## IrZn₈ (space group I4/mmm), (100) facet, 8.1 Å thin film
HISS results
calculated bandgap: 0.00 eV

## Ba₄Bi₂S (space group C2/m)
DFT-HSE06 results
calculated bandgap: 0.81 eV

## Zr₂Ti₂N₃ (space group C2/m), (110) facet, 9.0 Å thin film
HSE12 results
calculated bandgap: 0.00 eV

## ordered Hf₀.₅Ti₀.₅Ni, (11-20) slab, thickness: approx. 8 Å, indexing: ordered cell, substitution: Pt for outermost Ni
optPBE-vdW results
calculated bandgap: 0.00 eV